DFT results

Within LDA, V4AlSn (I422) is found to have an energy of formation of 0.16 eV/atom.
NbOBr2 (C2/m) was studied in LDA (remark: doubtful: it includes the strain energy of another functional's geometry), where its energy of formation equals -2.04 eV/atom.
Within r2SCAN, Sr5O4Se (C2/m) is found to have an energy of formation of -2.76 eV/atom.
SnGe4Si7 (Cm) was studied in PBEsol, where its energy of formation equals 0.07 eV/atom.